crystal & system & method & remark & mean length of the bonds involved in the stretch [Å] \\
\hline
α-cristobalite SiO$_{2}$(101) surface with 4.9 single silanol groups per nm² & band of the antisymmetric C-H stretch of CH2 bonded to two C (one mode per cell) at the reacting site after the step Ru(chd)(CO)3 → Ru(chd)(CO)2* + CO (chd = 1,3-cyclohexadiene), cell area 1.6 nm² & PBEsol & the product may have lower forms & 1.104 \\